First-principles data

| Crystal | Symmetry | System | Theory | Remark | Result |
|---|---|---|---|---|---|
| Ga$_{5}$AlAs$_{2}$Sb$_{4}$ | Cm | neutral interstitial H atom, relative to the pure elements, supercell of 36 atoms | LDA | doubtful: it includes the strain energy of another functional's geometry | energy of formation 0.94 eV |
| Zr$_{3}$Te$_{2}$Se | R32 | - | r2SCAN | - | Debye temperature from elastic wave velocities 342.6 K |
| SrMgAu$_{2}$Zn$_{2}$ | P$\bar{3}$m1 | (11$\bar{2}$0) surface plane, slab thickness = 9.0 Å | rMS-RPBEl | - | vacuum work function 3.47 eV |
| AuSnBi | P3m1 | - | OFR2 | doubtful: it includes the strain energy of another functional's geometry | E$_{form}$ -0.05 eV/atom |
| In$_{3}$GaAl$_{3}$P$_{7}$ | Cm | neutral P vacancy (site 1 of 7), supercell size: 42 atoms | HSE06 | doubtful | net spin magnetization integrated over the cell 1 μ_B |
| TiSn3S2Se6 | P3m1 | Zr substituting for Ti, 1 in 4 | TASK | - | calculated maximum bandgap in the neighbourhood of the Fermi energy 0.641 eV; calculated HOMO-LUMO energy gap ΔE$_{HL}$ 0.641 eV |
| Ca$_{2}$VO$_{3}$ | Immm | neutral vanadium-on-Ca antisite defect, supercell size: 36 atoms | PBEsol+U | - | net spin magnetization integrated over the cell 2.999 μ_B; maximum atom-resolved spin moment 2.618 μ_B |
| Na$_{3}$ScBr$_{6}$ | P$\bar{3}$1c | (0001) surface plane, slab thickness = 12.9 Å | PBEsol | - | γ$_{surf}$ 0.06 J/m^2 |